Simulation summary

## Hf2ZrTe3H6 [Cm]
DFT (LDA) results
remark: doubtful: it includes the strain energy of another functional's geometry
formation energy from the elements: -0.7 eV atom⁻¹

## LiAl2NbO6 [R3]
DFT (PBEsol) results
lowest ω_opt(Γ) (< 0 if imaginary): 223.8 1/cm
mean high-frequency relative permittivity: 4.208
long-wavelength refractive index n∞ averaged over polarisation directions: 2.051
birefringence (ne − no): -0.100

## ordered In0.2Ga0.8Sb [R3m]
DFT (r2SCAN) results
lowest ω_opt(Γ) (< 0 if imaginary): 30.39 1/cm
lattice thermal conductivity at 300 K, averaged over x, y and z: 16.23 W/mK
κ_lat ⊥ c at 300 K: 17.93 W/mK
directionally averaged lattice thermal conductivity at 300 K without isotope scattering: 16.48 W/mK
measured: In0.2Ga0.8Sb (alloy, F-43m): thermal conductivity 0.068 W/(cm K) (polycrystal, 300 K)

## La2AsSe [P4/mmm]
optPBE-vdW results
formation energy from the elements: -1.9 eV atom⁻¹